Simulation summary

compound, symmetry, case, method, remark, result
diamond cubic Si, Fd-3m, "W on Si's site, in its lowest form at each charge", hybrid DFT (HSE06), -, "relaxation volume in charge state 0 6.5 Å^3; dE_f/dε for biaxial strain in the (001) plane, tension positive, q = 0 -50 meV/%; strain coefficient of the formation energy for uniaxial stress along [110], tension positive, charge state q = 0 -23 meV/%"
baddeleyite-type HfO2, -, "silicon substituting for hafnium next to a nitrogen interstitial defect, minimum-energy configuration at every charge state", hybrid DFT (HSE06), not checked against measurements, "relaxation volume ΔV_rel of the -1 charge state, Fermi energy at the valence band edge 8.5 Å^3; relaxation volume in charge state -1 with the Fermi level at the conduction band minimum 8.5 Å^3; linear strain dependence of the formation energy under in-plane biaxial tension on (001), defect charge -1, Fermi level pinned at the valence band edge -162 meV/%; formation energy change per unit tensile strain under [100] uniaxial stress, q = -1, EF at the valence band maximum -78 meV/%"
3C-SiC, -, "oxygen substituting for carbon, minimum-energy configuration at every charge state", DD-r²SCAN, not checked against measurements, "relaxation volume ΔV_rel of the +2 charge state, Fermi energy at the valence band edge -1.7 Å^3; relaxation volume in charge state +2 with the Fermi level at the conduction band minimum -2.3 Å^3; linear strain dependence of the formation energy under in-plane biaxial tension on (001), defect charge +2, Fermi level pinned at the valence band edge 33 meV/%; formation energy change per unit tensile strain under [110] uniaxial stress, q = +2, EF at the valence band maximum 17 meV/%"
α-quartz GeO2, "P3121, trigonal", "boron substituting for germanium, minimum-energy configuration at every charge state", hybrid DFT (HSE06), not checked against measurements, relaxation volume in charge state 0 -8.9 Å^3
zircon-type ZrSiO4, -, "oxygen divacancy, minimum-energy configuration at every charge state", hybrid DFT (HSE06), an unsure charge correction; not checked against measurements, "relaxation volume ΔV_rel of the +4 charge state, Fermi energy at the valence band edge 5.4 Å^3; relaxation volume in charge state +4 with the Fermi level at the conduction band minimum 23.1 Å^3"
α-Ge, -, "cobalt on a lattice site, minimum-energy configuration at every charge state", DD-r²SCAN, -, "relaxation volume ΔV_rel of the -2 charge state, Fermi energy at the valence band edge -1.3 Å^3; relaxation volume in charge state -2 with the Fermi level at the conduction band minimum -16.8 Å^3; linear strain dependence of the formation energy under in-plane biaxial tension on (001), defect charge -2, Fermi level pinned at the valence band edge 8 meV/%; formation energy change per unit tensile strain under [110] uniaxial stress, q = -2, EF at the valence band maximum 4 meV/%"
RuAl, "Pm-3m, cubic", vanadium substituting for aluminum, DFT (r2SCAN), -, defect relaxation volume (216-site supercell) -0.2 Å^3; shortest defect–Ru distance 2.57 Å; net atomic charge of the V defect atom from Bader analysis 1.23 e
α-quartz SiO2, P3221, "Pt on Si's site, in its lowest form at each charge", HSEsol, a doubtful state; depends on the cell's size; not checked against measurements, "relaxation volume ΔV_rel of the -1 charge state, Fermi energy at the valence band edge 40.0 Å^3; relaxation volume in charge state -1 with the Fermi level at the conduction band minimum 23.4 Å^3"
baddeleyite (ZrO2), -, "ruthenium interstitial defect, lowest-energy state along the hop path", DFT-PBEsol, a rival form or path lies close; not checked against measurements, "relaxation volume ΔV_rel of the +1 charge state, Fermi energy at the valence band edge 9.7 Å^3; relaxation volume in charge state +1 with the Fermi level at the conduction band minimum 10.7 Å^3"
fcc Cu, -, "vanadium on a lattice site next to a copper vacancy, lowest-energy state along the hop path", DFT (r2SCAN), the same calculation in PBEsol missed its lab check, defect relaxation volume -0.1 Å^3
ZB InP, -, "sodium interstitial defect, lowest-energy state along the hop path", hybrid DFT (HSE06), the same calculation in r2SCAN missed its lab check, "relaxation volume ΔV_rel of the +1 charge state, Fermi energy at the valence band edge 16.6 Å^3; relaxation volume in charge state +1 with the Fermi level at the conduction band minimum 30.7 Å^3"
beta-Si3N4, "P63/m, hexagonal", "rhenium substituting for silicon, minimum-energy configuration at every charge state", hybrid DFT (HSE06), not checked against measurements, "relaxation volume ΔV_rel of the -1 charge state, Fermi energy at the valence band edge 8.4 Å^3; relaxation volume in charge state -1 with the Fermi level at the conduction band minimum 6.2 Å^3; linear strain dependence of the formation energy under in-plane biaxial tension on (001), defect charge -1, Fermi level pinned at the valence band edge -150 meV/%; minimum ∂E_form/∂ε over orientations, uniaxial tension along [100] with lateral relaxation, charge state -1, Fermi level at Ev -127 meV/%; formation energy change per unit tensile strain under [100] uniaxial stress, highest value over orientations, q = -1, EF at the valence band maximum 0 meV/%"
wurtzite ZnO, P63mc, "F on O's site next to a vacancy of Zn, in its lowest form at each charge", DD-r²SCAN, not checked against measurements, "relaxation volume ΔV_rel of the +1 charge state, Fermi energy at the valence band edge 8.3 Å^3; relaxation volume in charge state +1 with the Fermi level at the conduction band minimum 10.8 Å^3; linear strain dependence of the formation energy under in-plane biaxial tension on (001), defect charge +1, Fermi level pinned at the valence band edge -112 meV/%; minimum ∂E_form/∂ε over orientations, uniaxial tension along [100] with lateral relaxation, charge state +1, Fermi level at Ev -34 meV/%; formation energy change per unit tensile strain under [100] uniaxial stress, highest value over orientations, q = +1, EF at the valence band maximum -24 meV/%"
wurtzite GaN, -, "arsenic substituting for nitrogen next to boron substituting for gallium, minimum-energy configuration at every charge state", hybrid DFT (HSE06), not checked against measurements, "relaxation volume in charge state 0 4.4 Å^3; dE_f/dε for biaxial strain in the (001) plane, tension positive, q = 0 -89 meV/%; strain sensitivity of the defect formation energy under [100] uniaxial tensile stress, signed minimum over orientations (q = 0) -50 meV/%; highest slope of formation energy vs. tensile strain among defect orientations, uniaxial stress along [100], charge 0 9 meV/%"
wurtzite AlN, "P63mc, hexagonal", "sodium substituting for aluminum, minimum-energy configuration at every charge state", DFT (r2SCAN), not checked against measurements, "relaxation volume ΔV_rel of the -2 charge state, Fermi energy at the valence band edge 10.0 Å^3; relaxation volume in charge state -2 with the Fermi level at the conduction band minimum -3.5 Å^3; linear strain dependence of the formation energy under in-plane biaxial tension on (001), defect charge -2, Fermi level pinned at the valence band edge -446 meV/%; formation energy change per unit tensile strain under [100] uniaxial stress, q = -2, EF at the valence band maximum -159 meV/%"
Ni3Al, "Pm-3m, cubic", "carbon interstitial defect, C at its preferred site, with 6 Ni in its coordination shell", DFT (r2SCAN), "run without spin, though r2SCAN would give the crystal moments; rough, from a coarse k-mesh", defect relaxation volume 7.8 Å^3
beta-Ga2O3, "C2/m, monoclinic", "bismuth substituting for gallium, minimum-energy configuration at every charge state", DD-r²SCAN, not checked against measurements, "relaxation volume in charge state 0 16.7 Å^3; dE_f/dε for biaxial strain in the (001) plane, tension positive, q = 0 -318 meV/%; strain coefficient of the formation energy for uniaxial stress along [100], tension positive, charge state q = 0 -63 meV/%"
sapphire (Al2O3), -, "aluminum–oxygen divacancy, minimum-energy configuration at every charge state", HSEsol, not checked against measurements, relaxation volume in charge state 0 3.7 Å^3
RhSi, "P213, cubic", silicon-on-rhodium antisite defect, DFT (r2SCAN), -, defect relaxation volume (216-site supercell) 4.4 Å^3; shortest defect–Si distance 2.58 Å; net atomic charge of the Si defect atom from Bader analysis 0.43 e
Al3Sc, "Pm-3m, cubic", "Pd_Sc at the (111) CTB, mirror twin", r²SCAN (VASP), -, relaxation volume Ω_rel in the bulk-like region distant from the fault -2.1 Å^3
HfZrO4, Pc, "interstitial Ag, an ordered alloy, in the lowest form on its migration path", DFT (r2SCAN), a rival form or path lies close; not checked against measurements, "relaxation volume ΔV_rel of the +2 charge state, Fermi energy at the valence band edge 18.4 Å^3; relaxation volume in charge state +2 with the Fermi level at the conduction band minimum 22.5 Å^3"
InGaZnO4, "P2/m, monoclinic", "oxygen divacancy, cation-ordered supercell, global-minimum configuration found per charge state", DD-r²SCAN, not checked against measurements, "relaxation volume in charge state 0 -10.9 Å^3; dE_f/dε for biaxial strain in the (001) plane, tension positive, q = 0 257 meV/%; strain coefficient of the formation energy for uniaxial stress along [100], tension positive, charge state q = 0 94 meV/%"
Ru2Al3, "I4/mmm, tetragonal", "bound N–vacancy pair, with the vacancy on the Ru site,, N coordinated by 5 Al", DFT (r2SCAN), "rough, from a coarse k-mesh", defect relaxation volume 1.3 Å^3
wurtzite BeO, -, "fluorine substituting for oxygen next to a hydrogen interstitial defect, minimum-energy configuration at every charge state", DFT (r2SCAN), not checked against measurements, "relaxation volume ΔV_rel of the -2 charge state, Fermi energy at the valence band edge 15.3 Å^3; relaxation volume in charge state -2 with the Fermi level at the conduction band minimum -0.5 Å^3; linear strain dependence of the formation energy under in-plane biaxial tension on (001), defect charge -2, Fermi level pinned at the valence band edge -276 meV/%; minimum ∂E_form/∂ε over orientations, uniaxial tension along [100] with lateral relaxation, charge state -2, Fermi level at Ev -108 meV/%; formation energy change per unit tensile strain under [100] uniaxial stress, highest value over orientations, q = -2, EF at the valence band maximum -97 meV/%"